Simulation summary

## praseodymium oxyselenide in P-3m1, no. 164, n-type conduction
HSE results
Seebeck coefficient at 900 K (doping 1e+18 per cm³): -635 μV/K
Seebeck coefficient at 900 K (doping 1e+19 per cm³): -438 μV/K
Seebeck coefficient at 900 K (doping 1e+20 per cm³): -245 μV/K
Seebeck coefficient at 900 K (doping 1e+21 per cm³): -95 μV/K